A Zn atom (neighbours O at 1.87, 1.95 and 2.14 Å; H at 1.57 Å; nearest metal Zn at 2.82 Å; 1.57 Å from the defect) at interstitial H (charge -1; as H on metal; nearest metals Zn at 1.6 Å, In at 1.9 Å, Zn at 2.1 Å, Zn at 2.6 Å and Zn at 3.2 Å) in amorphous In-Zn mixed oxide with a molar In-to-Zn ratio of 1:2 was studied in HSE06 ΔSCF on r²SCAN geometries (remark: not checked against measurements; a learned potential made the glass; usually not the lowest form at this charge; without the cell's charged background, about 0.2 eV higher per unit of positive charge), where its XPS chemical shift ΔE_b of the Zn 2p level relative to its mean in the defect-free film equals -0.03 eV.
Within HSE06 ΔSCF on r²SCAN geometries, a random atom in a-In–Ga–Zn–O with cation ratio In:Ga:Zn = 1:3:2 (no defects) (remark: not checked against measurements; a learned potential made the glass) is found to have an average Zn 2p binding energy shift of 16 sites with respect to the Zn average in the defect-free film of -0.04 eV, an E_b(Zn 2p, lowest of 16 sites) − E_b(Zn 2p, defect-free film mean) of -0.47 eV, a Zn 2p BE shift vs. the defect-free film's Zn mean (highest of 16 sites) of 0.36 eV, a 1-standard-deviation spread of the Zn 2p XPS chemical shift over 16 sites of 0.23 eV and a ΔE_B(Zn 2p) relative to the Zn average in the defect-free film (mean of the 9 sites coordinated to 4 O) of -0.01 eV.
A Zn atom (with a share of the trapped electrons; neighbours O at 1.91 and 1.99 Å; nearest metal Zn at 2.43 Å; 1.3 Å from the defect) at an O vacancy (charge 0; the missing O was bonded to 1 In and 3 Zn; nearest metals Zn at 1.3 Å, Zn at 1.5 Å, Zn at 2.1 Å, In at 2.6 Å and In at 3.4 Å) in amorphous In-Zn mixed oxide with a molar In-to-Zn ratio of 1:5 was studied in LAK ΔSCF on r²SCAN geometries (remark: not checked against measurements; a learned potential made the glass; includes a lasting rearrangement of the glass), where its XPS chemical shift ΔE_b of the Zn 2p level relative to its mean in the defect-free film equals 0.38 eV.
Within HSE06 ΔSCF on r²SCAN geometries, a Zn atom (neighbours O at 1.93, 1.96 and 2.05 Å; H at 1.64 Å; nearest metal In at 2.91 Å; 1.64 Å from the defect) at an O vacancy holding two H (charge 0; as two H on metals; the missing O was bonded to 3 In and 1 Zn; nearest metals In at 2.0 Å, Zn at 2.1 Å, In at 2.2 Å, In at 2.3 Å and Zn at 3.6 Å) in amorphous In-Ga-Zn oxide (In:Ga:Zn = 2:1:2) (remark: not checked against measurements; a learned potential made the glass) is found to have a XPS chemical shift ΔE_b of the Zn 2p level relative to its mean in the defect-free film of 0.27 eV.
Within r²SCAN ΔSCF, a Zn atom (with a share of the trapped electrons; neighbours O at 1.96, 2.06 and 2.15 Å; nearest metal Ga at 2.43 Å; 6.21 Å from the defect) at interstitial H (charge -1; as a hydroxyl; nearest metals Ga at 2.3 Å, Zn at 2.4 Å, Zn at 2.6 Å, Zn at 2.7 Å and Zn at 3.0 Å) in amorphous Ga-Zn mixed oxide with a molar Ga-to-Zn ratio of 1:2 (remark: not checked against measurements; a learned potential made the glass; metals trap two of the electrons, and in HSE06 such forms are almost never as stable as charge +1; includes a lasting rearrangement of the glass; without the cell's charged background, about 0.2 eV higher per unit of positive charge) is found to have a XPS chemical shift ΔE_b of the Zn 2p level relative to its mean in the defect-free film of -0.37 eV.
Within HSE06 ΔSCF on r²SCAN geometries, a Zn atom (with a share of the trapped electrons; neighbours O at 2.06 and 2.08 Å; nearest metal Zn at 2.53 Å; 1.34 Å from the defect) at an O vacancy with one H 3.4 Å away (charge -1; as H on metal; the missing O was bonded to 2 Ga and 2 Zn; the metals nearest to the vacant site are Zn at 1.3 Å, Zn at 1.6 Å, Ga at 2.3 Å, In at 2.8 Å and Ga at 3.2 Å) in InGaZnO4 quenched into the amorphous state at 3 K ps⁻¹ (remark: not checked against measurements; a learned potential made the glass; it may ionize in a larger cell; metals trap two of the electrons, and in HSE06 such forms are almost never as stable as charge +1; without the cell's charged background, about 0.2 eV higher per unit of positive charge) is found to have a XPS chemical shift ΔE_b of the Zn 2p level relative to its mean in the defect-free film of -0.07 eV.
Within HSE06 ΔSCF, a Zn atom (bonded to 4 O at 1.92 to 2.26 Å; 2.6 Å from the defect's centre; 0.9 Å into the amorphous In3GaZn2O8 from the interface) at an O vacancy (charge +2; 0.4 Å into the amorphous Al2O3 from the interface) in a stack of amorphous Al2O3 on amorphous In3GaZn2O8 (remark: atoms' shifts narrowly missed their lab check; one small model of the interface; includes a wider rearrangement of the stack) is found to have a Zn 2p chemical shift from the average binding energy in the bulk-like region of the amorphous In3GaZn2O8 in the absence of the defect of 1.02 eV.
A Zn atom (with a share of the trapped electrons; neighbours O at 1.98, 2.03 and 2.08 Å; nearest metal Zn at 2.86 Å; 4.31 Å from the defect) at interstitial H (charge -1; as a hydroxyl; nearest metals In at 2.4 Å, In at 2.5 Å, Zn at 2.6 Å, Zn at 2.8 Å and In at 3.0 Å) in amorphous In-Zn oxide (In:Zn = 1:3) was studied in HSE06 ΔSCF on r²SCAN geometries (remark: not checked against measurements; a learned potential made the glass; it may ionize in a larger cell; metals trap two of the electrons, and in HSE06 such forms are almost never as stable as charge +1; without the cell's charged background, about 0.2 eV higher per unit of positive charge), where its XPS chemical shift ΔE_b of the Zn 2p level relative to its mean in the defect-free film equals -0.29 eV.
A Zn atom (bonded to 4 O at 1.92 to 2.07 Å; 2.4 Å from the defect's centre; 6.1 Å into the amorphous InGaZnO4 from the other interface) at an O vacancy with added H (charge +3; 6.3 Å into the amorphous InGaZnO4 from the interface) in a stack of amorphous InGaZnO4 with an amorphous SiO2 overlayer was studied in PBEsol ΔSCF on HSE06 geometries (remark: atoms' shifts narrowly missed their lab check; one small model of the interface; includes a wider rearrangement of the stack; an unsure alignment; atoms move off their sites; the passivant doesn't stay bonded at the defect), where its Zn 2p chemical shift from the average binding energy in the bulk-like region of the amorphous InGaZnO4 in the absence of the defect equals 0.54 eV, its initial-state contribution to the Zn 2p core-level shift relative to the mean line position inside defect-free amorphous InGaZnO4 equals 0.77 eV and its Zn 2p final-state shift, referenced to the mean peak position in the interior of the pristine amorphous InGaZnO4 equals -0.23 eV.
A Zn atom (with a share of the trapped electrons; neighbours O at 1.91, 1.97 and 2.25 Å; nearest metal Zn at 2.49 Å; 4.9 Å from the defect) at interstitial H (charge -1; as a hydroxyl; nearest metals Zn at 2.5 Å, Zn at 2.5 Å, Zn at 2.8 Å, Zn at 2.9 Å and Ga at 3.0 Å) in amorphous Ga-Zn mixed oxide with a molar Ga-to-Zn ratio of 1:5 was studied in r²SCAN ΔSCF (remark: not checked against measurements; a learned potential made the glass; metals trap two of the electrons, and in HSE06 such forms are almost never as stable as charge +1; includes a lasting rearrangement of the glass; without the cell's charged background, about 0.2 eV higher per unit of positive charge), where its XPS chemical shift ΔE_b of the Zn 2p level relative to its mean in the defect-free film equals 0.24 eV.
Within HSE06 ΔSCF on r²SCAN geometries, a selenium–zinc divacancy (VSe–VZn) in ZnSe (charge 0, atom: Zn with 3 Se at 2.37 to 2.39 Å, 3.0 Å from the defect) (remark: such values missed their lab check, which had only other elements) is found to have a Zn 2p XPS chemical shift relative to the defect-free host of 0.69 eV.
Within PBEsol ΔSCF on r²SCAN geometries, a vacancy of Zn in zinc-blende ZnS (F-43m) (charge -2, atom: Zn with 4 S at 2.26 to 2.37 Å, 3.7 Å from the defect) (remark: such values missed their lab check, which had only other elements) is found to have a Zn 2p XPS chemical shift relative to the defect-free host of -0.87 eV.
A Zn atom (neighbours O at 1.89, 1.96, 1.98 and 2.05 Å; nearest metal Ga at 2.98 Å; 2.34 Å from the defect) at interstitial H (charge +1; as a hydroxyl; nearest metals Zn at 2.3 Å, Ga at 2.4 Å, Zn at 2.5 Å, Ga at 2.7 Å and Ga at 3.2 Å) in amorphous Ga-Zn mixed oxide with a molar Ga-to-Zn ratio of 2:1 was studied in r²SCAN ΔSCF (remark: not checked against measurements; a learned potential made the glass; includes a lasting rearrangement of the glass; without the cell's charged background, about 0.2 eV higher per unit of positive charge), where its XPS chemical shift ΔE_b of the Zn 2p level relative to its mean in the defect-free film equals 0.19 eV.